Calculated properties

reaction AlH3(N(CH3)3)* → AlH2(N(CH3)3)* + H* on Al/Sc-terminated Al3Sc(111) precovered with 2.5 (MeCp) per nm², slab cell with a surface area of 2.03 nm²; r2SCAN+rVV10//rev-vdW-DF2 (remark: the same calculation in rev-vdW-DF2 missed its lab check on clean surfaces' barriers; the surface itself rearranges; the layer rearranges into a higher form than its reference, and a lower one may exist; it may split as it lands; may include a further rebuilding of the surface); activation energy from the adsorbed reactant: 0.23 eV